Within MACE-MPA-0 (machine-learned potential), ordered InP0.5Sb0.5 (space group P3m1) is found to have a volume per atom of 31.2 Å³ per atom.
Within PBE+D3(BJ), ordered GaSe0.5S0.5 (space group P-6m2) (-0.8% axial strain in the [1-100] direction) is found to have a volume per atom of 23.0 Å³ per atom.